Calculated properties

At the SevenNet-l3i5 (machine-learned potential) level, MnCu5Sb [P4/mmm] shows a bulk elastic modulus of 84 GPa.